Computed values

Calculations on a surface Ru atom (bonded to 6 Al and 4 Ru, and to C of the adsorbate; 0.1 Å above the adsorbate-free surface's top heavy atom) beside reacted COS (split into CO (on Ru) and S (on Al and Ru)) on bare, unpassivated (110) RuAl (adsorbed at an areal density of 1.00/nm²) with RPBE ΔSCF on r2SCAN+rVV10 geometries (remark: its lab check passed, but had no case like this; other products may be lower) yield a core-level Ru 3d5/2 binding-energy shift (relative to the substrate's own line) of 0.57 eV.